HfZrN2 in #150
functional: DFT (LDA)
average DOS within approximately ±0.4 eV of the Fermi level: 0.549 states/eV per atom

tetragonal BaTiO3
functional: DFT-HSE06
calculated largest gap near EF: 3.311 eV
calculated energy gap between occupied and unoccupied states: 3.311 eV
experimental value: band gap 3.2 eV (tetragonal)